Computed values

formula  space group  system  functional  result  experiment
Sc2Hf2GeSe8  #12  -  DFT (r2SCAN)  magnetization M 0.0 μ_B/atom  -
Cs2YBiS4  P2/c  -  r²SCAN+rVV10  incompressibility 45 GPa  -
SrO  P63/mmc  -  a calculation of effective masses (r²SCAN on HSE06's structure, without spin-orbit coupling)  electron density-of-states effective mass 0.42 m₀; density of states effective mass of holes mdh 2.28 m₀; ⟨mh*⟩ 1.14 m₀; minimum energy separation to the next conduction band for states near the CBM 3.59 eV; lightest principal electron mass 0.38 m₀; effective electron mass mn* in the direction of largest mass 0.53 m₀  SrO (Fm-3m): electron mass = 0.77 m_e (polaron, Hall mobility)
BaSrCuGaO3Se  #129  start: HSE06  GW (G0W0@HSE06)  theoretical E_gap 2.1 eV  -
CsBaAu2Sb2  #164  -  r²SCAN+rVV10  weighted surface energy of the Wulff shape 0.58 J m⁻²; particle flatness (Wulff model) 1.36; equilibrium crystal shape (ECS) elongation 1; sphericity of the equilibrium crystal shape 0.95; E_f of a 5 nm nanoparticle -0.606 eV per atom  -
Mn4Sn3 (101) surface  #62  -  DFT (r2SCAN)  surface energy per unit area 1.0 J m⁻²  -
CsNb3Sn5  #191  -  r²SCAN+rVV10  elastic shear modulus 53 GPa; Young's modulus E 131 GPa  -
TiPt5Al  #123  -  DFT (r2SCAN)  enthalpy of formation -0.9 eV per atom  -